DFT results

Crystal; Space group; System; Theory; Surface energy [J/m2]
(112̄0)-oriented WSiC₂ surface; R3m; 4.6 Å thick; PET-OMAD-S (machine-learned potential); 2.26